Computed values

amorphous oxide with a metal composition of In:Ga:Zn = 2:1:3, O atom (bonded to 1 In and 3 Zn; 3.05 Å from the defect) at interstitial H (charge +1; as a hydroxyl; nearest metals In at 2.4 Å, Zn at 2.4 Å, Zn at 2.5 Å, Zn at 2.6 Å and Zn at 2.7 Å); r²SCAN (remark: not checked against measurements; a learned potential made the glass; without the cell's charged background, about 0.2 eV higher per unit of positive charge; with the core hole its sign may differ); O 1s BE shift (initial state only) vs. mean O BE of the defect-free film: -0.60 eV; initial-state chemical shift of the O 1s XPS binding energy from the same atom's defect-free value: 0.06 eV
non-crystalline Ga-Zn oxide of metal composition Ga:Zn = 1:1, O atom (bonded to 1 Ga and 2 Zn; 2.72 Å from the defect) at interstitial H (charge +1; as a hydroxyl; nearest metals Zn at 2.5 Å, Ga at 2.5 Å, Ga at 2.5 Å, Ga at 2.6 Å and Zn at 2.8 Å); r²SCAN (remark: not checked against measurements; a learned potential made the glass; includes a lasting rearrangement of the glass; without the cell's charged background, about 0.2 eV higher per unit of positive charge; with the core hole its sign may differ); O 1s BE shift (initial state only) vs. mean O BE of the defect-free film: -0.52 eV; initial-state chemical shift of the O 1s XPS binding energy from the same atom's defect-free value: -0.24 eV
amorphous In-Ga-Zn oxide (In:Ga:Zn = 2:3:1), O atom (bonded to 1 In and 2 Ga; 3.84 Å from the defect) at interstitial H (charge -1; as a hydroxyl; nearest metals Zn at 2.2 Å, In at 2.4 Å, In at 2.6 Å, In at 2.8 Å and Ga at 3.3 Å); r²SCAN (remark: not checked against measurements; a learned potential made the glass; metals trap two of the electrons, and in HSE06 such forms are almost never as stable as charge +1; without the cell's charged background, about 0.2 eV higher per unit of positive charge; with the core hole its sign may differ); O 1s BE shift (initial state only) vs. mean O BE of the defect-free film: 0.03 eV; initial-state chemical shift of the O 1s XPS binding energy from the same atom's defect-free value: 0.53 eV
non-crystalline In-Ga oxide of metal composition In:Ga = 1:5, O atom (bonded to 3 Ga; 2.87 Å from the defect) at interstitial H (charge -1; as H on metal; nearest metals Ga at 1.6 Å, In at 2.3 Å, Ga at 3.0 Å, In at 3.1 Å and Ga at 3.2 Å); r²SCAN (remark: not checked against measurements; a learned potential made the glass; usually not the lowest form at this charge; without the cell's charged background, about 0.2 eV higher per unit of positive charge; with the core hole its sign may differ); O 1s BE shift (initial state only) vs. mean O BE of the defect-free film: -0.26 eV; initial-state chemical shift of the O 1s XPS binding energy from the same atom's defect-free value: 0.01 eV
non-crystalline In-Zn oxide of metal composition In:Zn = 2:1, O atom (bonded to 3 In and 1 Zn; 3.93 Å from the defect) at interstitial H (charge +1; as a hydroxyl; nearest metals In at 2.6 Å, In at 2.6 Å, In at 2.6 Å, In at 2.7 Å and Zn at 2.8 Å); r²SCAN (remark: not checked against measurements; a learned potential made the glass; includes a lasting rearrangement of the glass; without the cell's charged background, about 0.2 eV higher per unit of positive charge; with the core hole its sign may differ); O 1s BE shift (initial state only) vs. mean O BE of the defect-free film: 0.48 eV; initial-state chemical shift of the O 1s XPS binding energy from the same atom's defect-free value: 0.21 eV
InGaZnO4 in a low-density amorphous state at 5.24 g/cm³, O atom (bonded to 1 In and 2 Ga; 2.81 Å from the defect) at an O vacancy with one H 2.8 Å away (charge -1; as H on metal; the missing O was bonded to 2 Ga and 2 Zn; the metals nearest to the vacant site are Ga at 1.5 Å, Ga at 1.6 Å, Zn at 2.5 Å, Zn at 2.8 Å and Ga at 3.6 Å); r²SCAN (remark: not checked against measurements; a learned potential made the glass; metals trap two of the electrons, and in HSE06 such forms are almost never as stable as charge +1; without the cell's charged background, about 0.2 eV higher per unit of positive charge; with the core hole its sign may differ); O 1s BE shift (initial state only) vs. mean O BE of the defect-free film: 0.28 eV; initial-state chemical shift of the O 1s XPS binding energy from the same atom's defect-free value: -0.19 eV